Relaxed structures from a DFT study of these cases:
- HfCl4 adsorbed on a full inhibitor layer of phenol (bound by phenol → C6H5O* + ½ H2; 2.7 per nm²) on bare W(110)
- the reaction [C6H5O]* + HfCl4 → Cl* + [C6H5O]HfCl3* at a full inhibitor layer of phenol (bound by phenol → C6H5O* + ½ H2; 2.7 per nm²) on bare W(110)
- the reaction HfCl4 → HfCl3* + Cl* at a full inhibitor layer of phenol (bound by phenol → C6H5O* + ½ H2; 2.7 per nm²) on bare W(110)
- HfCl4 adsorbed on a full inhibitor layer of phenol (bound by phenol → C6H5O* + ½ H2; 2.7 per nm²), less one molecule per cell, on bare W(110)
- the reaction HfCl4 → HfCl3* + Cl* at a full inhibitor layer of phenol (bound by phenol → C6H5O* + ½ H2; 2.7 per nm²), less one molecule per cell, on bare W(110)

They can include metastable forms and reference structures, such as a clean host or a free molecule. Learned potentials proposed many of the starting structures, and made any amorphous part.

A slab (C24Cl4H20HfO4W84), relaxed in r2SCAN+rVV10 with the first 42 atoms held:
137
Lattice="12.9382 0 0 -5.9863 11.47 0 0 0 27.5" pbc="T T F"
W 3.862 0.273 6
W 11.586 0.819 6
W 6.373 1.365 6
W 1.159 1.912 6
W 8.883 2.458 6
W 3.669 3.004 6
W -1.545 3.55 6
W 6.179 4.096 6
W 0.965 4.643 6
W 8.69 5.189 6
W 3.476 5.735 6
W -1.738 6.281 6
W 5.986 6.827 6
W 0.772 7.374 6
W 8.497 7.92 6
W 3.283 8.466 6
W -1.931 9.012 6
W 5.793 9.558 6
W 0.579 10.104 6
W -4.635 10.651 6
W 3.09 11.197 6
W 0 0 8.235
W 7.724 0.546 8.235
W 2.51 1.092 8.235
W 10.235 1.639 8.235
W 5.021 2.185 8.235
W -0.193 2.731 8.235
W 7.531 3.277 8.235
W 2.317 3.823 8.235
W 10.042 4.37 8.235
W 4.828 4.916 8.235
W -0.386 5.462 8.235
W 7.338 6.008 8.235
W 2.124 6.554 8.235
W -3.09 7.101 8.235
W 4.635 7.647 8.235
W -0.579 8.193 8.235
W 7.145 8.739 8.235
W 1.931 9.285 8.235
W -3.283 9.832 8.235
W 4.441 10.378 8.235
W -0.772 10.924 8.235
W 5.985 6.828 10.437
W 0.581 10.111 10.437
W 3.856 0.266 10.482
W 11.585 0.824 10.469
W 6.388 1.367 10.475
W 1.144 1.911 10.468
W 8.89 2.471 10.468
W 3.641 3.001 10.467
W -1.538 3.535 10.47
W 6.166 4.098 10.491
W 0.972 4.646 10.494
W 8.678 5.18 10.478
W 3.486 5.747 10.476
W -1.73 6.262 10.455
W 0.774 7.391 10.461
W 8.491 7.93 10.478
W 3.281 8.457 10.46
W -1.927 9.01 10.485
W 5.787 9.549 10.473
W -4.622 10.667 10.469
W 3.089 11.196 10.472
W 7.745 0.579 12.606
W 10.22 1.608 12.646
W 2.307 3.802 12.622
W 4.801 4.939 12.611
W -0.414 5.458 12.612
W -0.552 8.171 12.588
W 7.164 8.732 12.602
W 4.463 10.394 12.636
W 6.966 11.402 12.618
W 2.531 1.098 12.726
W 5.032 2.215 12.722
W -0.221 2.726 12.674
W 10.013 4.424 12.674
W 7.323 6.02 12.683
W -3.062 7.125 12.734
W 4.625 7.658 12.706
W 1.939 9.287 12.675
W -0.748 10.925 12.678
W 7.53 3.273 12.784
W 2.086 6.528 12.759
W -3.261 9.824 12.787
O 11.471 2.101 14.365
C 3.711 9.118 14.54
H 0.512 0.377 14.588
C 5.72 0.73 14.748
C 3.617 2.054 14.798
O 7.608 3.352 14.802
C 8.262 4.513 14.779
C -2.522 5.714 14.827
C 8.27 6.974 14.791
C 1.51 8.046 14.752
C 2.271 9.266 14.822
O -3.18 9.928 14.818
C -2.455 11.053 14.76
C 2.828 0.848 14.893
C 5.059 2.026 14.869
C 9.702 4.473 14.873
C 7.512 5.749 14.88
C 2.164 6.745 14.949
C -3.212 6.986 14.898
C 4.4 7.859 14.911
H 4.286 10.012 14.855
C -1.01 10.963 14.867
H 6.763 0.723 15.081
H 7.779 7.89 15.125
H 0.469 8.079 15.09
C 12.538 0.115 15.175
C 11.507 1.059 15.237
H 3.146 2.969 15.151
H -1.485 5.704 15.166
C 3.588 6.72 15.193
H 10.168 3.603 15.313
H 5.583 2.828 15.372
H 6.553 5.721 15.387
H -2.746 7.825 15.398
H -0.59 10.122 15.406
H 1.934 10.09 15.442
H 1.6 5.97 15.455
H 5.329 7.926 15.466
H 1.97 0.869 15.554
O 4.118 5.664 15.759
H 7.49 9.9 16.105
C 6.635 10.566 16.128
C 10.498 0.921 16.195
H 9.675 1.628 16.211
Cl 1.805 3.955 17.081
C 5.649 10.444 17.094
C 4.586 11.352 17.114
Cl 5.893 4.069 17.691
Hf 3.779 5.101 17.786
H 5.696 9.654 17.831
H 3.813 11.252 17.866
Cl 3.597 7.424 18.196
Cl 3.418 4.539 20.044

A slab (C24Cl4H20HfO4W84), relaxed in r2SCAN+rVV10 with the first 42 atoms held:
137
Lattice="12.9382 0 0 -5.9863 11.47 0 0 0 27.5" pbc="T T F"
W 3.862 0.273 6
W 11.586 0.819 6
W 6.373 1.365 6
W 1.159 1.912 6
W 8.883 2.458 6
W 3.669 3.004 6
W -1.545 3.55 6
W 6.179 4.096 6
W 0.965 4.643 6
W 8.69 5.189 6
W 3.476 5.735 6
W -1.738 6.281 6
W 5.986 6.827 6
W 0.772 7.374 6
W 8.497 7.92 6
W 3.283 8.466 6
W -1.931 9.012 6
W 5.793 9.558 6
W 0.579 10.104 6
W -4.635 10.651 6
W 3.09 11.197 6
W 0 0 8.235
W 7.724 0.546 8.235
W 2.51 1.092 8.235
W 10.235 1.639 8.235
W 5.021 2.185 8.235
W -0.193 2.731 8.235
W 7.531 3.277 8.235
W 2.317 3.823 8.235
W 10.042 4.37 8.235
W 4.828 4.916 8.235
W -0.386 5.462 8.235
W 7.338 6.008 8.235
W 2.124 6.554 8.235
W -3.09 7.101 8.235
W 4.635 7.647 8.235
W -0.579 8.193 8.235
W 7.145 8.739 8.235
W 1.931 9.285 8.235
W -3.283 9.832 8.235
W 4.441 10.378 8.235
W -0.772 10.924 8.235
W 5.974 6.815 10.449
W 0.771 7.393 10.447
W 0.585 10.112 10.436
W 3.858 0.268 10.484
W 11.591 0.829 10.469
W 6.387 1.367 10.479
W 1.149 1.918 10.479
W 8.888 2.468 10.46
W 3.66 3.006 10.473
W -1.541 3.53 10.473
W 6.165 4.096 10.499
W 0.967 4.643 10.489
W 8.673 5.177 10.476
W 3.487 5.739 10.48
W -1.735 6.259 10.453
W 8.491 7.931 10.471
W 3.278 8.464 10.452
W -1.927 9.01 10.481
W 5.794 9.551 10.462
W -4.618 10.671 10.466
W 3.088 11.198 10.47
W 7.742 0.583 12.611
W 10.214 1.597 12.647
W 2.259 3.842 12.621
W -0.407 5.474 12.589
W -0.551 8.178 12.578
W 7.18 8.736 12.587
W 4.469 10.395 12.624
W -5.958 11.414 12.614
W 2.555 1.088 12.72
W 5.037 2.225 12.728
W -0.244 2.689 12.742
W 10.007 4.415 12.663
W 4.764 4.936 12.721
W 7.335 6.018 12.669
W 2.091 6.569 12.715
W -3.067 7.13 12.723
W 4.643 7.683 12.675
W 1.94 9.285 12.686
W -0.742 10.909 12.675
W 7.533 3.268 12.783
W -3.261 9.82 12.787
O 11.335 1.987 14.397
C 3.73 6.625 14.539
H 0.478 0.388 14.602
C 3.8 9.101 14.595
C 5.766 0.67 14.727
O 7.623 3.36 14.814
Cl 0.791 3.692 14.773
C 8.308 4.502 14.765
C -2.479 5.695 14.813
C 7.568 5.747 14.842
C 8.328 6.971 14.776
C 4.52 7.845 14.85
C 1.613 7.971 14.791
C 2.355 9.202 14.847
O -3.173 9.915 14.818
C -2.435 11.031 14.76
C 2.864 0.835 14.907
C 3.685 2.015 14.884
C 5.115 1.97 14.896
C 9.742 4.456 14.872
O 4.358 5.407 14.932
C 2.263 6.661 14.871
C -3.158 6.973 14.891
H 4.361 9.994 14.913
C -0.99 10.918 14.863
H 6.812 0.642 15.053
H -1.441 5.683 15.14
H 7.84 7.886 15.115
C 12.533 0.085 15.214
H 3.237 2.932 15.24
H 0.589 7.983 15.166
C 11.449 0.965 15.279
H 10.209 3.577 15.296
H 1.776 5.807 15.339
H 5.484 7.806 15.349
H 5.668 2.767 15.377
H 6.624 5.716 15.363
H -2.687 7.81 15.391
H -0.583 10.066 15.393
H 1.987 0.852 15.545
H 1.994 10.014 15.469
H 7.581 9.917 16.128
C 6.694 10.541 16.164
C 10.469 0.785 16.26
H 9.613 1.452 16.277
Hf 3.887 6.136 16.824
C 5.727 10.37 17.143
C 4.624 11.228 17.182
Cl 2.845 4.259 17.716
Cl 5.967 6.222 17.879
Cl 2.816 7.934 17.895
H 5.825 9.581 17.878
H 3.866 11.087 17.943

A slab (C24H20O4W84), relaxed in r2SCAN+rVV10 with the first 42 atoms held:
132
Lattice="12.9382 0 0 -5.9863 11.47 0 0 0 25" pbc="T T F"
W 3.862 0.273 6
W 11.586 0.819 6
W 6.373 1.365 6
W 1.159 1.912 6
W 8.883 2.458 6
W 3.669 3.004 6
W -1.545 3.55 6
W 6.179 4.096 6
W 0.965 4.643 6
W 8.69 5.189 6
W 3.476 5.735 6
W -1.738 6.281 6
W 5.986 6.827 6
W 0.772 7.374 6
W 8.497 7.92 6
W 3.283 8.466 6
W -1.931 9.012 6
W 5.793 9.558 6
W 0.579 10.104 6
W -4.635 10.651 6
W 3.09 11.197 6
W 0 0 8.235
W 7.724 0.546 8.235
W 2.51 1.092 8.235
W 10.235 1.639 8.235
W 5.021 2.185 8.235
W -0.193 2.731 8.235
W 7.531 3.277 8.235
W 2.317 3.823 8.235
W 10.042 4.37 8.235
W 4.828 4.916 8.235
W -0.386 5.462 8.235
W 7.338 6.008 8.235
W 2.124 6.554 8.235
W -3.09 7.101 8.235
W 4.635 7.647 8.235
W -0.579 8.193 8.235
W 7.145 8.739 8.235
W 1.931 9.285 8.235
W -3.283 9.832 8.235
W 4.441 10.378 8.235
W -0.772 10.924 8.235
W -1.734 6.26 10.449
W 0.766 7.396 10.448
W 0.583 10.114 10.443
W 3.858 0.27 10.484
W 11.586 0.82 10.469
W 6.388 1.367 10.48
W 1.149 1.912 10.466
W 8.894 2.463 10.467
W 3.657 3.02 10.483
W -1.538 3.53 10.465
W 6.176 4.093 10.486
W 0.968 4.648 10.486
W 8.677 5.175 10.471
W 3.491 5.749 10.474
W 5.975 6.803 10.451
W 8.492 7.932 10.472
W 3.268 8.465 10.452
W -1.927 9.017 10.482
W 5.789 9.55 10.467
W -4.615 10.669 10.468
W 3.086 11.194 10.479
W 7.755 0.572 12.613
W 10.231 1.599 12.647
W 2.268 3.805 12.601
W -0.431 5.457 12.609
W -0.559 8.187 12.57
W 7.182 8.734 12.589
W 4.472 10.371 12.645
W 6.971 11.397 12.61
W 2.528 1.109 12.733
W 5.034 2.234 12.724
W -0.223 2.721 12.677
W 10.013 4.41 12.66
W 7.338 6.01 12.666
W 2.053 6.545 12.709
W -3.062 7.129 12.718
W 4.63 7.68 12.66
W 1.943 9.266 12.71
W -0.743 10.93 12.696
W 7.537 3.265 12.773
W 4.771 4.965 12.794
W -3.256 9.833 12.793
O 11.489 2.078 14.384
H 0.531 0.342 14.561
C 3.876 8.984 14.611
C 3.812 6.499 14.693
C 5.716 0.753 14.756
C 3.613 2.075 14.829
O 7.621 3.353 14.811
C 8.299 4.501 14.763
O 4.441 5.291 14.77
C -2.477 5.693 14.762
C 8.326 6.968 14.768
C 4.585 7.713 14.831
O -3.182 9.944 14.827
C -2.458 11.073 14.761
C 2.824 0.868 14.904
C 5.054 2.05 14.887
C 9.736 4.453 14.855
C 7.559 5.747 14.852
C 2.357 6.54 14.868
C -3.157 6.976 14.877
C 1.707 7.843 14.863
C 2.429 9.086 14.87
C -1.013 10.984 14.88
H 4.444 9.863 14.952
H 6.762 0.744 15.081
H -1.433 5.678 15.087
H 7.841 7.889 15.098
C 12.568 0.091 15.175
C 11.54 1.038 15.25
H 3.148 2.996 15.176
H 0.686 7.854 15.241
H 10.206 3.58 15.284
H 5.583 2.861 15.371
H 1.905 5.729 15.428
H 6.596 5.717 15.351
H 5.528 7.689 15.363
H -2.687 7.802 15.395
H -0.593 10.138 15.412
H 2.072 9.896 15.498
H 1.957 0.874 15.553
H 7.546 9.892 16.102
C 6.693 10.56 16.143
C 10.55 0.904 16.229
H 9.72 1.602 16.242
C 5.733 10.453 17.137
C 4.664 11.353 17.163
H 5.808 9.675 17.886
H 3.904 11.262 17.931

A slab (C24Cl4H20HfO4W84), relaxed in r2SCAN+rVV10 with the first 42 atoms held:
137
Lattice="12.9382 0 0 -5.9863 11.47 0 0 0 27.5" pbc="T T F"
W 3.862 0.273 6
W 11.586 0.819 6
W 6.373 1.365 6
W 1.159 1.912 6
W 8.883 2.458 6
W 3.669 3.004 6
W -1.545 3.55 6
W 6.179 4.096 6
W 0.965 4.643 6
W 8.69 5.189 6
W 3.476 5.735 6
W -1.738 6.281 6
W 5.986 6.827 6
W 0.772 7.374 6
W 8.497 7.92 6
W 3.283 8.466 6
W -1.931 9.012 6
W 5.793 9.558 6
W 0.579 10.104 6
W -4.635 10.651 6
W 3.09 11.197 6
W 0 0 8.235
W 7.724 0.546 8.235
W 2.51 1.092 8.235
W 10.235 1.639 8.235
W 5.021 2.185 8.235
W -0.193 2.731 8.235
W 7.531 3.277 8.235
W 2.317 3.823 8.235
W 10.042 4.37 8.235
W 4.828 4.916 8.235
W -0.386 5.462 8.235
W 7.338 6.008 8.235
W 2.124 6.554 8.235
W -3.09 7.101 8.235
W 4.635 7.647 8.235
W -0.579 8.193 8.235
W 7.145 8.739 8.235
W 1.931 9.285 8.235
W -3.283 9.832 8.235
W 4.441 10.378 8.235
W -0.772 10.924 8.235
W 5.976 6.817 10.448
W 0.77 7.391 10.45
W 0.584 10.112 10.437
W 3.858 0.267 10.485
W 11.59 0.827 10.465
W 6.386 1.367 10.478
W 1.149 1.917 10.477
W 8.887 2.469 10.46
W 3.659 3.005 10.47
W -1.539 3.532 10.478
W 6.164 4.096 10.499
W 0.968 4.645 10.489
W 8.675 5.177 10.477
W 3.488 5.742 10.477
W -1.735 6.261 10.453
W 8.492 7.931 10.472
W 3.278 8.466 10.452
W -1.927 9.009 10.483
W 5.793 9.551 10.463
W -4.618 10.669 10.466
W 3.087 11.199 10.469
W 7.741 0.584 12.609
W 10.211 1.598 12.646
W 2.27 3.844 12.613
W -0.386 5.465 12.605
W -0.548 8.171 12.581
W 7.183 8.736 12.591
W 4.469 10.397 12.624
W 6.977 11.412 12.613
W 2.546 1.091 12.721
W 5.035 2.223 12.729
W -0.251 2.679 12.728
W 10.006 4.417 12.668
W 4.765 4.938 12.715
W 7.333 6.018 12.664
W 2.101 6.578 12.717
W -3.063 7.129 12.725
W 4.645 7.684 12.678
W 1.938 9.289 12.684
W -0.745 10.915 12.68
W 7.53 3.268 12.782
W -3.26 9.82 12.788
O 11.331 1.988 14.398
H 0.471 0.389 14.595
C 3.733 6.637 14.554
C 3.812 9.108 14.596
C 5.739 0.705 14.733
Cl 0.69 3.825 14.719
O 7.607 3.363 14.813
C 8.289 4.508 14.764
C -2.505 5.707 14.841
C 7.547 5.75 14.838
C 8.301 6.978 14.764
C 4.533 7.851 14.848
C 1.62 7.987 14.792
C 2.368 9.213 14.848
O -3.176 9.919 14.821
C -2.448 11.042 14.76
C 2.841 0.84 14.906
C 3.645 2.031 14.868
C 5.079 2.001 14.894
C 9.724 4.464 14.879
O 4.355 5.412 14.938
C 2.266 6.675 14.868
C -3.186 6.981 14.896
H 4.375 9.999 14.914
C -1.002 10.943 14.865
H 6.785 0.689 15.059
H 7.808 7.893 15.098
C 12.528 0.085 15.21
H 3.185 2.944 15.222
H -1.47 5.701 15.171
H 0.596 8.002 15.168
C 11.445 0.966 15.279
H 10.19 3.586 15.306
H 6.598 5.718 15.349
H 5.622 2.799 15.384
H 1.783 5.833 15.363
H -2.72 7.824 15.389
H 5.483 7.812 15.375
H -0.587 10.1 15.406
H 1.966 0.849 15.546
H 2.009 10.03 15.465
H 7.582 9.921 16.123
C 6.695 10.544 16.163
C 10.47 0.789 16.265
H 9.614 1.455 16.285
Hf 3.888 6.105 16.833
C 5.734 10.377 17.148
C 4.629 11.233 17.188
Cl 2.773 4.261 17.704
Cl 5.958 6.103 17.905
Cl 2.87 7.94 17.892
H 5.835 9.589 17.885
H 3.875 11.094 17.953

A slab (C24Cl4H20HfO4W84), relaxed in r2SCAN+rVV10 with the first 42 atoms held:
137
Lattice="12.9382 0 0 -5.9863 11.47 0 0 0 27.5" pbc="T T F"
W 3.862 0.273 6
W 11.586 0.819 6
W 6.373 1.365 6
W 1.159 1.912 6
W 8.883 2.458 6
W 3.669 3.004 6
W -1.545 3.55 6
W 6.179 4.096 6
W 0.965 4.643 6
W 8.69 5.189 6
W 3.476 5.735 6
W -1.738 6.281 6
W 5.986 6.827 6
W 0.772 7.374 6
W 8.497 7.92 6
W 3.283 8.466 6
W -1.931 9.012 6
W 5.793 9.558 6
W 0.579 10.104 6
W -4.635 10.651 6
W 3.09 11.197 6
W 0 0 8.235
W 7.724 0.546 8.235
W 2.51 1.092 8.235
W 10.235 1.639 8.235
W 5.021 2.185 8.235
W -0.193 2.731 8.235
W 7.531 3.277 8.235
W 2.317 3.823 8.235
W 10.042 4.37 8.235
W 4.828 4.916 8.235
W -0.386 5.462 8.235
W 7.338 6.008 8.235
W 2.124 6.554 8.235
W -3.09 7.101 8.235
W 4.635 7.647 8.235
W -0.579 8.193 8.235
W 7.145 8.739 8.235
W 1.931 9.285 8.235
W -3.283 9.832 8.235
W 4.441 10.378 8.235
W -0.772 10.924 8.235
W 5.98 6.803 10.447
W 3.271 8.47 10.444
W 0.581 10.11 10.437
W 3.854 0.267 10.484
W 11.585 0.819 10.466
W 6.386 1.359 10.473
W 1.147 1.915 10.463
W 8.9 2.465 10.484
W 3.668 3.018 10.476
W -1.549 3.528 10.468
W 6.18 4.085 10.487
W 0.973 4.663 10.477
W 8.685 5.179 10.47
W 3.493 5.742 10.467
W -1.74 6.269 10.454
W 0.764 7.394 10.451
W 8.491 7.938 10.472
W -1.928 9.013 10.486
W 5.795 9.556 10.472
W -4.628 10.671 10.473
W 3.092 11.202 10.489
W 7.731 0.56 12.602
W -0.235 2.686 12.608
W 2.29 3.857 12.594
W -0.366 5.482 12.605
W 7.339 6.008 12.648
W 4.634 7.664 12.64
W -0.548 8.183 12.581
W 7.186 8.756 12.587
W 4.487 10.38 12.624
W 12.915 0.002 12.659
W 2.527 1.099 12.702
W 5.037 2.228 12.724
W 7.551 3.242 12.719
W 10.037 4.4 12.669
W 2.089 6.572 12.709
W -3.064 7.143 12.724
W 1.95 9.264 12.704
W -0.752 10.931 12.684
W 10.233 1.621 12.761
W 4.772 4.955 12.805
W -3.281 9.831 12.795
C 3.919 8.971 14.55
C 8.4 4.506 14.596
C 5.674 0.76 14.732
Cl 0.453 3.824 14.679
C 3.85 6.501 14.686
C 8.311 6.958 14.749
H -0.212 0.956 14.776
C 3.568 2.076 14.833
O 4.474 5.293 14.77
C 7.593 5.708 14.796
C -2.439 5.78 14.838
C 4.634 7.709 14.798
O -3.201 9.944 14.824
C -2.502 11.083 14.765
C 2.776 0.873 14.894
C 5.012 2.053 14.885
O 7.777 3.295 14.886
H 10.445 3.602 14.852
C 9.834 4.514 14.906
C 2.397 6.558 14.868
C -3.179 7.014 14.899
C 1.756 7.859 14.889
C 2.48 9.093 14.854
H 4.508 9.847 14.852
C -1.055 10.993 14.861
H 6.712 0.74 15.071
O 10.108 1.531 15.081
H 7.785 7.851 15.098
H 3.107 2.994 15.181
H -1.403 5.814 15.157
H 5.566 7.694 15.349
H 0.741 7.873 15.282
C 12.17 0.266 15.432
H 5.525 2.848 15.413
H 6.693 5.605 15.39
H 1.94 5.746 15.419
H -2.753 7.876 15.395
H -0.641 10.166 15.427
H 1.854 0.891 15.461
H 2.144 9.915 15.477
C 10.823 0.547 15.721
H -5.047 10.512 15.867
C 6.858 10.721 16.114
Hf 9.03 2.894 16.594
C 4.216 11.263 16.717
H 3.175 11.442 16.944
C 6.218 9.975 17.095
C 4.896 10.264 17.401
Cl 7.408 1.471 17.57
H 6.749 9.189 17.618
Cl 11.088 2.89 17.751
Cl 8.256 4.795 17.754
H 4.372 9.7 18.163

A slab (C18Cl4H15HfO3W84), relaxed in r2SCAN+rVV10 with the first 42 atoms held:
125
Lattice="12.9382 0 0 -5.9863 11.47 0 0 0 25" pbc="T T F"
W 3.862 0.273 6
W 11.586 0.819 6
W 6.373 1.365 6
W 1.159 1.912 6
W 8.883 2.458 6
W 3.669 3.004 6
W -1.545 3.55 6
W 6.179 4.096 6
W 0.965 4.643 6
W 8.69 5.189 6
W 3.476 5.735 6
W -1.738 6.281 6
W 5.986 6.827 6
W 0.772 7.374 6
W 8.497 7.92 6
W 3.283 8.466 6
W -1.931 9.012 6
W 5.793 9.558 6
W 0.579 10.104 6
W -4.635 10.651 6
W 3.09 11.197 6
W 0 0 8.235
W 7.724 0.546 8.235
W 2.51 1.092 8.235
W 10.235 1.639 8.235
W 5.021 2.185 8.235
W -0.193 2.731 8.235
W 7.531 3.277 8.235
W 2.317 3.823 8.235
W 10.042 4.37 8.235
W 4.828 4.916 8.235
W -0.386 5.462 8.235
W 7.338 6.008 8.235
W 2.124 6.554 8.235
W -3.09 7.101 8.235
W 4.635 7.647 8.235
W -0.579 8.193 8.235
W 7.145 8.739 8.235
W 1.931 9.285 8.235
W -3.283 9.832 8.235
W 4.441 10.378 8.235
W -0.772 10.924 8.235
W 0.766 7.398 10.448
W 3.268 8.463 10.441
W 0.588 10.117 10.447
W 3.86 0.265 10.482
W 11.6 0.829 10.47
W 6.385 1.366 10.482
W 1.146 1.903 10.463
W 8.894 2.467 10.466
W 3.66 3.019 10.472
W -1.547 3.531 10.458
W 6.177 4.098 10.481
W 0.967 4.652 10.476
W 8.683 5.176 10.476
W 3.493 5.749 10.469
W -1.738 6.258 10.454
W 5.976 6.811 10.454
W 8.494 7.932 10.475
W -1.921 9.015 10.487
W 5.795 9.559 10.472
W -4.622 10.669 10.472
W 3.084 11.192 10.478
W 7.742 0.533 12.626
W 2.304 3.821 12.573
W -0.414 5.473 12.578
W -0.555 8.191 12.578
W 7.182 8.734 12.586
W 4.477 10.371 12.592
W 2.523 1.103 12.698
W 10.219 1.652 12.667
W 5.013 2.233 12.721
W -0.216 2.702 12.715
W 7.507 3.292 12.737
W 10.034 4.377 12.707
W 7.344 6.017 12.675
W 2.062 6.549 12.7
W -3.053 7.111 12.733
W 4.621 7.689 12.664
W 1.952 9.257 12.724
W -0.742 10.943 12.712
W -5.973 11.449 12.708
W 4.77 4.969 12.791
W -3.254 9.824 12.766
C 3.824 8.969 14.639
C 8.235 4.525 14.734
C 3.781 6.488 14.682
C -2.522 11.079 14.747
C 5.611 0.818 14.846
C 3.48 2.085 14.79
O 7.53 3.393 14.764
O 4.426 5.287 14.758
C -2.52 5.681 14.799
C 8.304 6.99 14.8
C 4.547 7.706 14.832
C 1.662 7.813 14.829
O -3.199 9.927 14.79
C 2.727 0.856 14.874
C 4.924 2.09 14.898
C 9.678 4.443 14.883
C 7.522 5.782 14.86
C 2.324 6.51 14.855
C -3.184 6.972 14.894
C 2.379 9.063 14.882
C -1.077 11.03 14.895
Cl 9.216 0.98 15.001
H 4.385 9.843 14.982
Hf 11.662 1.242 15.133
H 2.986 2.992 15.134
H 7.835 7.915 15.137
H 6.634 0.833 15.203
Cl 0.124 3.26 15.201
H -1.491 5.656 15.157
H 0.639 7.814 15.202
Cl 6.864 10.625 15.231
H 6.554 5.758 15.347
H 5.42 2.929 15.369
H 1.883 5.707 15.436
H 5.479 7.685 15.384
H -2.698 7.799 15.397
H -0.655 10.195 15.444
H 1.822 0.837 15.462
H 10.053 3.648 15.517
H 2.01 9.854 15.525
Cl 11.404 1.454 17.514

A slab (C18H15O3W84), relaxed in r2SCAN+rVV10 with the first 42 atoms held:
120
Lattice="12.9382 0 0 -5.9863 11.47 0 0 0 22.5" pbc="T T F"
W 3.862 0.273 6
W 11.586 0.819 6
W 6.373 1.365 6
W 1.159 1.912 6
W 8.883 2.458 6
W 3.669 3.004 6
W -1.545 3.55 6
W 6.179 4.096 6
W 0.965 4.643 6
W 8.69 5.189 6
W 3.476 5.735 6
W -1.738 6.281 6
W 5.986 6.827 6
W 0.772 7.374 6
W 8.497 7.92 6
W 3.283 8.466 6
W -1.931 9.012 6
W 5.793 9.558 6
W 0.579 10.104 6
W -4.635 10.651 6
W 3.09 11.197 6
W 0 0 8.235
W 7.724 0.546 8.235
W 2.51 1.092 8.235
W 10.235 1.639 8.235
W 5.021 2.185 8.235
W -0.193 2.731 8.235
W 7.531 3.277 8.235
W 2.317 3.823 8.235
W 10.042 4.37 8.235
W 4.828 4.916 8.235
W -0.386 5.462 8.235
W 7.338 6.008 8.235
W 2.124 6.554 8.235
W -3.09 7.101 8.235
W 4.635 7.647 8.235
W -0.579 8.193 8.235
W 7.145 8.739 8.235
W 1.931 9.285 8.235
W -3.283 9.832 8.235
W 4.441 10.378 8.235
W -0.772 10.924 8.235
W 1.153 1.92 10.447
W -1.535 3.54 10.444
W 0.577 10.114 10.445
W 3.855 0.266 10.487
W 11.586 0.812 10.459
W 6.382 1.366 10.482
W 8.901 2.461 10.465
W 3.661 3.023 10.48
W 6.181 4.09 10.494
W 0.976 4.666 10.48
W 8.685 5.17 10.484
W 3.495 5.749 10.474
W -1.735 6.259 10.459
W 5.982 6.802 10.459
W 0.764 7.397 10.451
W 8.494 7.928 10.48
W 3.269 8.467 10.452
W -1.932 9.014 10.491
W 5.79 9.549 10.475
W -4.629 10.666 10.466
W 3.083 11.185 10.481
W 7.756 0.551 12.61
W 10.238 1.619 12.611
W -0.208 2.71 12.584
W 2.296 3.818 12.602
W -0.409 5.463 12.604
W -0.565 8.187 12.578
W 7.172 8.761 12.6
W 6.948 11.454 12.609
W 2.492 1.1 12.707
W 5.017 2.223 12.735
W 10.052 4.346 12.704
W 7.359 6.013 12.671
W 2.063 6.553 12.717
W -3.055 7.105 12.738
W 4.631 7.682 12.658
W 1.942 9.262 12.711
W 4.487 10.395 12.663
W -0.755 10.944 12.703
W 7.532 3.245 12.783
W 4.769 4.963 12.793
W -3.287 9.822 12.803
C 3.902 8.992 14.615
C 3.834 6.507 14.7
C 5.593 0.812 14.822
C 3.444 2.068 14.809
O 7.565 3.346 14.812
C 8.274 4.477 14.77
O 4.459 5.3 14.773
C -2.481 5.632 14.792
C 8.341 6.945 14.811
C 4.611 7.721 14.831
O -3.217 9.911 14.829
C -2.545 11.066 14.778
C 2.7 0.834 14.9
C 4.895 2.084 14.903
C 9.713 4.397 14.894
C 7.56 5.736 14.864
C 2.379 6.554 14.876
C -3.147 6.925 14.901
C 1.731 7.857 14.873
C 2.456 9.096 14.872
H 4.482 9.881 14.931
C -1.095 11.021 14.89
H 2.948 2.98 15.144
H -1.441 5.609 15.126
H 7.875 7.873 15.145
H 6.63 0.834 15.156
H 6.588 5.713 15.345
H 0.711 7.871 15.252
H 1.744 0.804 15.407
H 5.386 2.917 15.39
H 10.132 3.541 15.408
H 1.925 5.744 15.437
H -2.66 7.747 15.411
H 5.56 7.692 15.35
H -0.663 10.189 15.435
H 2.095 9.914 15.487
